DFT results

Q: What does SOGGA give for a N dopant on an O site (NO) (6-fold site) in antiferrodistortive SrTiO3 (1/24 substitution) (remark: doubtful: it includes the strain energy of another functional's geometry)?
A: The energy of substitution is 5.2 eV.

Q: What does DFT-r2SCAN give for the (010) surface of Ru3GaAl2 (Cmmm) (19.0 Å film)?
A: The surface formation energy is 2.5 J/m^2.

Q: What does optB86b-vdW give for CoAl11 (No. 164)?
A: The density of states N(E) averaged over approximately EF ± 0.4 eV is 0.482 states/eV per atom, the spin polarization ratio near the Fermi energy is -7.97 % and the maximum site-projected spin moment is 0.547 μ_B.

Task: estimate the DFT-r2SCAN result for a (0 0 1)-oriented Sr2P surface (No. 227) (film thickness 9.3 Å).
Answer: average nearest-neighbor distance ⟨dNN⟩ 2.971 Å, slab thickness between the outermost nuclei 6.401 Å and minimum nearest-neighbour distance 2.929 Å

Task: estimate the DFT-HSE06 result for CdBiS2Cl (C2/m).
Answer: ΔHf -0.7 eV/atom

Q: What does DFT-r2SCAN give for a S dopant on a F site (SF) in a sheet of AcFBrI (1/9 substitution)?
A: The net spin magnetisation per cell is 1 μ_B and the maximum site-projected spin moment is 0.554 μ_B.

Task: estimate the DFT-HSE06 result for GaAl4BN6 (No. 143).
Answer: unit-cell parameter a 5.248 Å and length of lattice vector c 4.851 Å

Q: What does DFT-r2SCAN give for a (0 0 1)-oriented SrMgSn surface (No. 62) (film thickness 8.7 Å)?
A: The surface formation energy is 0.7 J/m^2.

Q: What does optB88-vdW give for a (0 0 1)-oriented GaAl2PAs2 surface (No. 71) (film thickness 22.7 Å)?
A: The density of states N(E) averaged over approximately EF ± 0.2 eV is 0.393 states/eV per atom.

Q: What does DFT-PBEsol give for MoNi5 (No. 189)?
A: The ΔHf is -0.1 eV/atom.

Task: estimate the DFT-PBEsol result for a neutral vacant Mo site (VMo) (next to 12 Al) in Mo2CuAl9 (No. 149) (36-atom simulation cell, with respect to the elemental phases).
Answer: E_f 2.9 eV

Q: What does SCAN give for a (1 0 1)-oriented tetragonal TlS surface (No. 140) (film thickness 7.7 Å) (remark: doubtful: it includes the strain energy of another functional's geometry)?
A: The surface formation energy is 0.4 J/m^2.